{"compound": "P_Si defect near the polar-face SiO₂/4H-SiC interface", "system": "site bound to 4 C in 4H-SiC, 1.4 Å from interface 2, where its (0001̄) carbon face meets SiO₂", "method": "HSE06 hybrid DFT", "remark": "one site in one model; one charge is only metastable; this method missed its lab check", "transition level above valence band of 4H-SiC (+1/-1) [eV]": 3.93, "transition level below conduction band of 4H-SiC (+1/-1) [eV]": -0.80, "transition level above valence band of amorphous SiO2 (+1/-1) [eV]": 6.30, "transition level below conduction band of amorphous SiO2 (+1/-1) [eV]": 1.17}